Computed values

formula & space group & case & functional & result \\
\hline
Co2HfSi2 & I4/mmm & (100) surface, 5.5 Å film & DFT-PBE & electron work function 4.52 eV \\
Zn$_3$WN$_4$ & Pmn2$_1$ & - & DFT-r2SCAN & volume per atom 12.2 A^3/atom \\
CuPt-ordered In$_2$PAs & - & (11$\bar{2}$0) facet, 8.4 Å film & DFT-r2SCAN & electron affinity (EA) 3.92 eV \\
Ta$_2$AsP & Imm2 & Se on the P site (Se$_{P}$), 11.1% Se & DFT-PBE & unit-cell parameter a 3.387 Å; lattice parameter b 3.429 Å; lattice constant c 11.61 Å; ⟨d⟩ from the doped site to its 6 NNs 2.618 Å; volume change per atom 0.584 % \\